Calculated properties

Crystal & Case & Functional & Remark & Result \\
\hline
single gas-phase pair of neutral Fe and Ag atoms & collision: head-on, energy: CM frame, electronic state: lowest found & scalar-relativistic CCSD(T) & not checked against measurements; less sure, as one determinant describes the pair poorly & distance of closest approach (at 1 eV) 1.972 Å; distance of closest approach (at 3 eV) 1.813 Å; distance of closest approach (at 30 eV) 1.339 Å \\
an isolated pair of neutral Ni and Ta atoms & lowest electronic state found, head-on collision, by centre-of-mass energy & scalar-relativistic LDA & not checked against measurements & distance of closest approach (at 300 eV) 0.845 Å; distance of closest approach (at 1000 eV) 0.642 Å; distance of closest approach (at 3000 eV) 0.4686 Å \\
single gas-phase pair of neutral Ti and Pd atoms & collision: head-on, energy: CM frame, electronic state: lowest found & scalar-relativistic ωB97M-V & not checked against measurements & distance of closest approach (at 1 eV) 1.760 Å; distance of closest approach (at 3 eV) 1.649 Å; distance of closest approach (at 10 eV) 1.469 Å; distance of closest approach (at 30 eV) 1.270 Å; distance of closest approach (at 100 eV) 1.026 Å; distance of closest approach (at 300 eV) 0.807 Å \\
an isolated pair of neutral Cl and Bi atoms & lowest electronic state found, head-on collision, by centre-of-mass energy & scalar-relativistic ωB97M-V & not checked against measurements & distance of closest approach (at 300 eV) 0.876 Å; distance of closest approach (at 1000 eV) 0.629 Å; distance of closest approach (at 3000 eV) 0.4376 Å \\
single gas-phase pair of neutral Mg and Sc atoms & collision: head-on, energy: CM frame, electronic state: lowest found & scalar-relativistic r2SCAN & not checked against measurements & distance of closest approach (at 1 eV) 2.193 Å; distance of closest approach (at 3 eV) 1.912 Å; distance of closest approach (at 10 eV) 1.524 Å; distance of closest approach (at 30 eV) 1.217 Å; distance of closest approach (at 100 eV) 0.907 Å; distance of closest approach (at 300 eV) 0.628 Å \\
single gas-phase pair of neutral W and Pb atoms & collision: head-on, energy: CM frame, electronic state: lowest found & scalar-relativistic CCSD(T) & not checked against measurements; lacks spin-orbit coupling, which matters here; less sure, as one determinant describes the pair poorly & distance of closest approach (at 1 eV) 2.108 Å; distance of closest approach (at 3 eV) 2.012 Å; distance of closest approach (at 10 eV) 1.821 Å \\
an isolated pair of neutral Te and Bi atoms & lowest electronic state found, head-on collision, by centre-of-mass energy & scalar-relativistic Hartree-Fock & not checked against measurements & distance of closest approach (at 300 eV) 1.062 Å; distance of closest approach (at 1000 eV) 0.794 Å; distance of closest approach (at 3000 eV) 0.580 Å \\
single gas-phase pair of neutral Sr and Ba atoms & collision: head-on, energy: CM frame, electronic state: lowest found & scalar-relativistic LDA & not checked against measurements & distance of closest approach (at 1000 eV) 0.703 Å; distance of closest approach (at 3000 eV) 0.4982 Å \\